- amorphous InGaZnO₄ (a-InGaZnO₄), O atom (bonded to 1 In and 2 Ga; 2.84 Å from the defect) at an O vacancy holding two H (charge 0; as two H on metals; the missing O was bonded to 3 In and 1 Zn; nearest metals In at 1.8 Å, Zn at 2.0 Å, In at 2.2 Å, In at 2.6 Å and Ga at 3.5 Å): HSE06 on r2SCAN geometries (remark: such values missed their lab check; a learned potential made the glass; includes a lasting rearrangement of the glass) ¹⁷O quadrupole coupling constant (C_Q) 3.98 MHz
- amorphous SiO2 with 4.1 OH per nm², reaction [CHO2]* + HfCp(NMe2)3 → NMe2* + [CHO2]Hf(C5H5)(NMe2)2 (HfCp(NMe2)3 = (cyclopentadienyl)tris(dimethylamido)hafnium) at a full inhibitor layer of HCOOH (bound by HCOOH + OH* → CHO2* + H2O; 4.1 per nm²), less one molecule per cell,, 1.45 nm² cell, gas at 10 Pa: transition-state theory on rev-vdW-DF2//r2SCAN+rVV10 (remark: not checked against measurements; from a constrained structure, not a true saddle; one patch of a glass that a learned potential made; the separated products may be too high; the slab has a lower form; with estimated vibrations) common logarithm of the net per-site reaction rate in s⁻¹ at 150 °C, competition from other reactions ignored -5.7, common logarithm of the net per-site reaction rate in s⁻¹ at 250 °C, competition from other reactions ignored -5.6, common logarithm of the net per-site reaction rate in s⁻¹ at 350 °C, competition from other reactions ignored -5.5
- HfO₂(1̄11) (monoclinic, hydroxylated, terminal OH 2.3/nm², bridging OH 2.3/nm²), band of the rock of CH2 bonded to C and Zn (one mode per cell) at the reacting site after the step O-H* + ZnEt2 → O-ZnEt* + C2H6, simulation cell of 1.3 nm²: rev-vdW-DF2 (remark: such values missed their lab check in r2SCAN+rVV10; the product may have lower forms) harmonic vibrational frequency 624 1/cm
- H₂O on Ru(0001) with 9.8 preadsorbed CO per nm², A = 1.02 nm²: optB88-vdW//rev-vdW-DF2 (remark: the same calculation in rev-vdW-DF2 missed its lab check on clean surfaces) chemisorption or physisorption energy (negative if bound) -1.08 eV, ΔE_ads relative to the clean surface (positive = weaker adsorption) -0.47 eV